Computed values

| Crystal | Symmetry | System | Method | Remark | Quadrupole interaction constant eQV_zz/h for zirconium-91 [MHz] |
|---|---|---|---|---|---|
| monoclinic ZrO2 | P21/c | Ta on Zr's site next to Y on Zr's site, charge -1, spin 1/2, about C1 symmetry, nucleus: Zr with 7 O at 2.07 to 2.26 Å, 3.46 Å from the atom with the most spin | DD-PBE0 on HSE06 geometries | not checked against measurements | -20.5 |